Simulation summary

gaseous Ir(N(CH3)2)Cl2 / PBE0-D3(BJ)//ωB97X-D3(BJ) (remark: strong spin-orbit coupling is left out) / energy of the triplet relative to the singlet: 25.3 kJ/mol